crystal, space group, system, theory, remark, result
C, Fd-3m, "Cr on C's site, charge -1, spin 1/2, about D2d symmetry, nucleus: C with 4 C at 1.54 to 1.56 Å, 2.95 Å from the atom with the most spin, mean of 8 alike", r2SCAN on HSE06 geometries, in a test radical the isotropic part was over 25% off the all-electron value, carbon-13 contact hyperfine coupling -2.52 MHz; dipolar ¹³C hyperfine coupling constant T (A∥ = a_iso + 2T) 0.79 MHz
3C-SiC, F-43m, "Ni on Si's site, 3C polytype, charge +1, spin 1/2, about C3v symmetry, nucleus: C with 3 Si at 1.88 Å and 1 Ni at 1.93 Å, 1.93 Å from the atom with the most spin", DD-PBE0 on HSE06 geometries, -, carbon-13 contact hyperfine coupling 57.3 MHz; dipolar ¹³C hyperfine coupling constant T (A∥ = a_iso + 2T) 27.0 MHz; local spin population from Voronoi analysis 0.272 electrons
w-AlN, -, "defect pair of aluminum-site yttrium and nitrogen-site carbon, charge 0, spin 1/2, about C3v symmetry, nucleus: C with 3 Al at 1.94 Å and 1 Y at 2.22 Å, part of the defect and with the most spin", r2SCAN on HSE06 geometries, in a test radical the isotropic part was over 25% off the all-electron value, carbon-13 contact hyperfine coupling 95.0 MHz; dipolar ¹³C hyperfine coupling constant T (A∥ = a_iso + 2T) 63.7 MHz
monoclinic Ga₂O₃, -, "defect pair of gallium-site germanium and oxygen-site carbon, charge 0, spin 1/2, on the Ga site with 4 O at a mean 1.84 Å and the O site with 3 Ga at a mean 1.87 Å, about C1 symmetry, nucleus: C with 1 Ge at 1.83 Å and 2 Ga at 1.89 to 1.93 Å, part of the defect and with the most spin", DD-PBE0 on HSE06 geometries, -, carbon-13 contact hyperfine coupling 88.0 MHz; dipolar ¹³C hyperfine coupling constant T (A∥ = a_iso + 2T) 71.2 MHz; local spin population from Voronoi analysis 0.812 electrons